When FeSb8(BF4)7F36 (Cm, no. 8) is calculated with DFT-HSE06, the calculated band gap is 5.2 eV.
When NiW4S8 (P-3m1, no. 164) is calculated with DFT-HSE06, the calculated band gap is 0.6 eV.
We ran DFT-PBEsol on TaVC2 (R-3m, no. 166) and found that its calculated band gap is 0.0 eV.
When TaReO6 (P4/n, no. 85) is calculated with G0W0 with spin-orbit coupling, the calculated band gap is 2.2 eV.
When N-apatite (Gd5Si3O12N) is calculated with DFT-HSE06, the calculated band gap is 3.4 eV.
When AgAlSnS4 (I-4, no. 82) is calculated with DFT-HSE06, the calculated band gap is 2.8 eV.
We ran DFT-r2SCAN on Co3Ir5 (C2/c, no. 15) and found that its calculated band gap is 0.0 eV.
We ran DFT-HSE06 on RbSnBr3 (Pnma) and found that its calculated band gap is 1.7 eV.
When Fe2Pd3 (R-3m, no. 166) is calculated with DFT-r2SCAN, the calculated band gap is 0.0 eV.
We ran DFT-r2SCAN on Li4CdIn2GeTe2S6 (P2) and found that its calculated band gap is 1.6 eV.
When MgTaRuIr (F-43m) is calculated with DFT-r2SCAN, the calculated band gap is 0.1 eV.
When Mg2ZnTeSe2 (Imm2, no. 44) is calculated with DFT-HSE06, the calculated band gap is 2.8 eV.
When Li3In7P8 (I-4m2, no. 119) is calculated with G0W0 with spin-orbit coupling, the calculated band gap is 1.4 eV.
We ran DD-r2SCANH with spin-orbit coupling on Ba4Al6O12(O2) (I-42m, no. 121) and found that its calculated band gap is 5.9 eV.
When ThGe (Fm-3m) is calculated with DFT-HSE06, the calculated band gap is 0.0 eV.
When Mg3Zn15Ge2F40 (P-1) is calculated with DFT-HSE06, the calculated band gap is 4.4 eV.